First-principles data

According to PBE+D3(BJ), a hcp elemental magnesium(0001) slab [#194] (15.5-Å-thick slab) has a calculated band gap of 0.00 eV. When bulk Mg (hex, P63/mmc) is measured, the band gap is 0 eV (a metal, no gap).
At the PBE+U level, YCuOTe [#156] shows a calculated band gap of 0.00 eV.
According to HSE, InAlGa2As3Sb [#8] has a calculated band gap of 1.07 eV.
According to HSE06@PBE, a LiNbO3-type magnesium metasilicate(11-20) slab (9.7-Å-thick slab) has a calculated band gap of 5.47 eV. Experiment gives bulk MgSiO3 (enstatite, Pbca) a band gap of 8.8 eV (300 K, normal-incidence specular reflectance).
At the GGA-PBE level, a D1a WNi4(110) slab (4.0-Å-thick slab) shows a calculated band gap of 0.00 eV.
According to AM05, the (110) surface of SnGe [F-43m] (6.6 Å film, hydrogen-capped) has a calculated band gap of 1.01 eV.
At the HSE06@PBE level, a sheet of CdTeMoO6 [P-421m] (2 layers) shows a calculated band gap of 4.50 eV. In experiments on bulk CdTeMoO6 (tetragonal, P-421m), the band gap is 3.59 eV.
At the GGA-PBE level, a Cu4TiS4(001) slab [#121] (10.7-Å-thick slab) shows a calculated band gap of 0.91 eV.